At the r2SCAN level, tetragonal Ti<sub>3</sub>Sb in I4/mcm shows an elastic tensor component C<sub>11</sub> of 222 GPa, an elastic tensor component C<sub>12</sub> of 79.1 GPa, an elastic tensor component C<sub>13</sub> of 54.7 GPa, an elastic tensor component C<sub>33</sub> of 203 GPa, an elastic tensor component C<sub>44</sub> of 42.0 GPa and an elastic tensor component C<sub>66</sub> of 84.0 GPa.
At the r2SCAN+rVV10 level, triclinic C<sub>8</sub>H<sub>5</sub>N<sub>5</sub> in P-1 shows an elastic tensor component C<sub>45</sub> of 2.1 GPa, an elastic tensor component C<sub>46</sub> of -1.9 GPa and an elastic tensor component C<sub>56</sub> of -0.5 GPa.
At the r2SCAN level, tetragonal Ti<sub>2</sub>NbNi<sub>2</sub>Al<sub>5</sub> in P4/mbm shows an elastic tensor component C<sub>11</sub> of 230 GPa, an elastic tensor component C<sub>12</sub> of 107 GPa, an elastic tensor component C<sub>13</sub> of 94.5 GPa, an elastic tensor component C<sub>33</sub> of 265 GPa, an elastic tensor component C<sub>44</sub> of 113 GPa and an elastic tensor component C<sub>66</sub> of 64.1 GPa.
According to r2SCAN, orthorhombic V<sub>12</sub>Au<sub>3</sub>Al in Pmmm has an elastic tensor component C<sub>11</sub> of 290 GPa, an elastic tensor component C<sub>12</sub> of 78.8 GPa, an elastic tensor component C<sub>13</sub> of 70.1 GPa, an elastic tensor component C<sub>22</sub> of 304 GPa, an elastic tensor component C<sub>23</sub> of 74.1 GPa and an elastic tensor component C<sub>33</sub> of 294 GPa.
At the r2SCAN level, orthorhombic Mg<sub>3</sub>CuAu<sub>2</sub> in Cmmm shows an elastic tensor component C<sub>44</sub> of 62.0 GPa, an elastic tensor component C<sub>55</sub> of 63.6 GPa and an elastic tensor component C<sub>66</sub> of 15.4 GPa.
At the r2SCAN+rVV10 level, triclinic C<sub>8</sub>H<sub>21</sub>NO<sub>4</sub>S in P-1 shows an elastic tensor component C<sub>45</sub> of 0.5 GPa, an elastic tensor component C<sub>46</sub> of -0.3 GPa and an elastic tensor component C<sub>56</sub> of -0.2 GPa.
At the r2SCAN level, PdAl3 in P21/m shows an elastic tensor component C<sub>11</sub> of 110 GPa, an elastic tensor component C<sub>12</sub> of 80.6 GPa, an elastic tensor component C<sub>13</sub> of 96.0 GPa, an elastic tensor component C<sub>22</sub> of 207 GPa, an elastic tensor component C<sub>23</sub> of 85.3 GPa and an elastic tensor component C<sub>33</sub> of 259 GPa.
According to r2SCAN, Sc4MgZn3 in P4/mmm has an elastic tensor component C<sub>11</sub> of 110 GPa, an elastic tensor component C<sub>12</sub> of 49.4 GPa, an elastic tensor component C<sub>13</sub> of 56.6 GPa, an elastic tensor component C<sub>33</sub> of 83.2 GPa, an elastic tensor component C<sub>44</sub> of 70.2 GPa and an elastic tensor component C<sub>66</sub> of 54.7 GPa.
At the r2SCAN level, orthorhombic Y<sub>2</sub>InSn in Amm2 shows an elastic tensor component C<sub>11</sub> of 120 GPa, an elastic tensor component C<sub>12</sub> of 52.6 GPa, an elastic tensor component C<sub>13</sub> of 28.3 GPa, an elastic tensor component C<sub>22</sub> of 106 GPa, an elastic tensor component C<sub>23</sub> of 33.0 GPa and an elastic tensor component C<sub>33</sub> of 146 GPa.
According to r2SCAN, LiZrSe2 in P-3m1 has an elastic tensor component C<sub>11</sub> of 123 GPa, an elastic tensor component C<sub>12</sub> of 34.7 GPa, an elastic tensor component C<sub>13</sub> of 24.8 GPa, an elastic tensor component C<sub>33</sub> of 96.1 GPa, an elastic tensor component C<sub>44</sub> of 32.8 GPa and an elastic tensor component C<sub>14</sub> of 6.0 GPa.
At the r2SCAN level, cubic YRhZn<sub>4</sub> in F-43m shows an elastic tensor component C<sub>11</sub> of 210 GPa, an elastic tensor component C<sub>12</sub> of 74.7 GPa and an elastic tensor component C<sub>44</sub> of 61.6 GPa.
According to r2SCAN+U+rVV10, K3NaFeCl6 in C2/c (remark: elastically unstable) has an elastic tensor component C<sub>44</sub> of 13.0 GPa, an elastic tensor component C<sub>55</sub> of 14.6 GPa, an elastic tensor component C<sub>66</sub> of -1.2 GPa, an elastic tensor component C<sub>15</sub> of 3.1 GPa, an elastic tensor component C<sub>25</sub> of -1.9 GPa and an elastic tensor component C<sub>35</sub> of 0.3 GPa.
According to r2SCAN, orthorhombic LaPd<sub>4</sub>Al in Cmmm has an elastic tensor component C<sub>44</sub> of 26.3 GPa, an elastic tensor component C<sub>55</sub> of 67.6 GPa and an elastic tensor component C<sub>66</sub> of 34.0 GPa.
According to r2SCAN+U, ScAlV2O6 in P1 has an elastic tensor component C<sub>11</sub> of 365 GPa, an elastic tensor component C<sub>12</sub> of 175 GPa, an elastic tensor component C<sub>13</sub> of 142 GPa, an elastic tensor component C<sub>22</sub> of 360 GPa, an elastic tensor component C<sub>23</sub> of 142 GPa and an elastic tensor component C<sub>33</sub> of 335 GPa.
At the r2SCAN+U level, monoclinic CoNbO<sub>4</sub> in C2/m shows an elastic tensor component C<sub>46</sub> of -8.0 GPa.
At the r2SCAN level, triclinic KNp(SO<sub>4</sub>)<sub>2</sub> in P-1 shows an elastic tensor component C<sub>11</sub> of 80.6 GPa, an elastic tensor component C<sub>12</sub> of 30.6 GPa, an elastic tensor component C<sub>13</sub> of 48.3 GPa, an elastic tensor component C<sub>22</sub> of 103 GPa, an elastic tensor component C<sub>23</sub> of 33.0 GPa and an elastic tensor component C<sub>33</sub> of 82.3 GPa.
At the r2SCAN level, cubic PdCu<sub>2</sub>Au in Fm-3m (remark: elastically unstable) shows an elastic tensor component C<sub>11</sub> of 148 GPa, an elastic tensor component C<sub>12</sub> of 177 GPa and an elastic tensor component C<sub>44</sub> of 93.7 GPa.
At the r2SCAN level, monoclinic Ca<sub>7</sub>Mg<sub>3</sub> in C2/m shows an elastic tensor component C<sub>44</sub> of 13.1 GPa, an elastic tensor component C<sub>55</sub> of 6.6 GPa, an elastic tensor component C<sub>66</sub> of 14.8 GPa, an elastic tensor component C<sub>15</sub> of 5.2 GPa, an elastic tensor component C<sub>25</sub> of 1.1 GPa and an elastic tensor component C<sub>35</sub> of -4.0 GPa.
According to r2SCAN, monoclinic Ca<sub>2</sub>Ni<sub>5</sub>B<sub>4</sub> in C2/m has an elastic tensor component C<sub>11</sub> of 283 GPa, an elastic tensor component C<sub>12</sub> of 89.7 GPa, an elastic tensor component C<sub>13</sub> of 84.1 GPa, an elastic tensor component C<sub>22</sub> of 243 GPa, an elastic tensor component C<sub>23</sub> of 77.9 GPa and an elastic tensor component C<sub>33</sub> of 232 GPa.
According to r2SCAN, rhombohedral HgGa<sub>4</sub>As<sub>4</sub>S in R3m has an elastic tensor component C<sub>11</sub> of 127 GPa, an elastic tensor component C<sub>12</sub> of 39.5 GPa, an elastic tensor component C<sub>13</sub> of 35.7 GPa, an elastic tensor component C<sub>33</sub> of 148 GPa, an elastic tensor component C<sub>44</sub> of 35.2 GPa and an elastic tensor component C<sub>14</sub> of -11.7 GPa.
At the r2SCAN level, Fe2Rh in Cmmm shows an elastic tensor component C<sub>44</sub> of 127 GPa, an elastic tensor component C<sub>55</sub> of 127 GPa and an elastic tensor component C<sub>66</sub> of 82.6 GPa.
At the r2SCAN level, RhPtZnGa in Pmmm shows an elastic tensor component C<sub>44</sub> of 106 GPa, an elastic tensor component C<sub>55</sub> of 88.5 GPa and an elastic tensor component C<sub>66</sub> of 97.5 GPa.
According to r2SCAN+rVV10, Ag2GaAlTe4 in I-4 has an elastic tensor component C<sub>16</sub> of 0.2 GPa.
At the r2SCAN level, monoclinic Cu<sub>3</sub>Au<sub>2</sub>Zn<sub>4</sub> in C2/m shows an elastic tensor component C<sub>46</sub> of -1.6 GPa.
At the r2SCAN level, orthorhombic BaMg<sub>2</sub>Ni in Cmcm shows an elastic tensor component C<sub>44</sub> of 19.2 GPa, an elastic tensor component C<sub>55</sub> of 26.3 GPa and an elastic tensor component C<sub>66</sub> of 19.7 GPa.
According to r2SCAN, PtGaS in P21 has an elastic tensor component C<sub>11</sub> of 223 GPa, an elastic tensor component C<sub>12</sub> of 73.9 GPa, an elastic tensor component C<sub>13</sub> of 84.0 GPa, an elastic tensor component C<sub>22</sub> of 232 GPa, an elastic tensor component C<sub>23</sub> of 69.0 GPa and an elastic tensor component C<sub>33</sub> of 236 GPa.
According to r2SCAN, HfRhPt in P63/mmc has an elastic tensor component C<sub>11</sub> of 323 GPa, an elastic tensor component C<sub>12</sub> of 218 GPa, an elastic tensor component C<sub>13</sub> of 130 GPa, an elastic tensor component C<sub>33</sub> of 387 GPa and an elastic tensor component C<sub>44</sub> of 18.3 GPa.
According to r2SCAN, orthorhombic Sr<sub>2</sub>MnN<sub>3</sub> in Cmce has an elastic tensor component C<sub>44</sub> of 42.4 GPa, an elastic tensor component C<sub>55</sub> of 51.0 GPa and an elastic tensor component C<sub>66</sub> of 28.2 GPa.
At the r2SCAN level, orthorhombic Ca<sub>2</sub>Au<sub>3</sub>Ga in Pmm2 shows an elastic tensor component C<sub>44</sub> of 14.1 GPa, an elastic tensor component C<sub>55</sub> of 22.5 GPa and an elastic tensor component C<sub>66</sub> of 23.7 GPa.
At the r2SCAN level, monoclinic Zn<sub>2</sub>In<sub>2</sub>F<sub>7</sub> in C2/m shows an elastic tensor component C<sub>46</sub> of 2.6 GPa.
At the r2SCAN+rVV10 level, C6H4N6O8Pb3 in C2/c shows an elastic tensor component C<sub>44</sub> of 6.9 GPa, an elastic tensor component C<sub>55</sub> of 23.6 GPa, an elastic tensor component C<sub>66</sub> of 9.3 GPa, an elastic tensor component C<sub>15</sub> of 10.2 GPa, an elastic tensor component C<sub>25</sub> of 1.3 GPa and an elastic tensor component C<sub>35</sub> of 1.1 GPa.
According to r2SCAN+rVV10, monoclinic BiNiIn<sub>2</sub>S<sub>6</sub> in P2<sub>1</sub>/m has an elastic tensor component C<sub>11</sub> of 54.2 GPa, an elastic tensor component C<sub>12</sub> of 17.7 GPa, an elastic tensor component C<sub>13</sub> of 26.3 GPa, an elastic tensor component C<sub>22</sub> of 103 GPa, an elastic tensor component C<sub>23</sub> of 27.7 GPa and an elastic tensor component C<sub>33</sub> of 72.3 GPa.